Calculated properties

According to r2SCAN meta-GGA, N5Nb4 [I4/m, no. 87] ((001) in-plane biaxial strain of +0.8%) has an out-of-plane strain ε⊥ for the (001) orientation of -0.370 %.